First-principles data

## C$_{17}$H$_{15}$ClCuN$_{2}$O$_{2}$ (P$\bar{1}$)
r2SCAN+rVV10 results
volume: 9.7 A^3/atom

## SrCaMo2O8 (I-4m2)
r2SCAN results
volume: 15.8 A^3/atom

## Ba$_{3}$BO$_{3}$Br$_{3}$ (P$\bar{1}$)
r2SCAN+rVV10 results
volume: 24.3 A^3/atom

## In$_{4}$Rh$_{5}$Mn (P4/mmm)
r2SCAN results
volume: 16.0 A^3/atom

## GaAgMg (P$\bar{6}$m2)
r2SCAN results
volume: 18.0 A^3/atom

## ScRuIn3 (Pm-3m)
r2SCAN results
volume: 19.9 A^3/atom

## In$_{6}$LaSr$_{5}$ (Cmmm)
r2SCAN results
volume: 33.0 A^3/atom

## C$_{12}$H$_{8}$CoN$_{8}$ (P$\bar{1}$)
r2SCAN+rVV10 results
volume: 10.1 A^3/atom

## PtRuMoV (Pmmm)
r2SCAN results
volume: 14.3 A^3/atom

## SbH (C2/m)
r2SCAN+rVV10 results
volume: 26.9 A^3/atom

## CuPt$_{2}$Fe (R$\bar{3}$m)
r2SCAN results
volume: 13.8 A^3/atom

## Pt$_{9}$ScY$_{2}$ (P4/mmm)
r2SCAN results
volume: 16.7 A^3/atom

## NaZr2V3O12 (R-3c)
r2SCAN results
volume: 16.2 A^3/atom

## GaCu$_{3}$La$_{2}$Ge$_{4}$ (P$\bar{4}$m2)
r2SCAN results
volume: 18.6 A^3/atom

## Sc3Zr3MnTe2 (P-62m)
r2SCAN results
volume: 21.7 A^3/atom

## Ni$_{6}$La$_{5}$ (Cmmm)
r2SCAN results
volume: 21.8 A^3/atom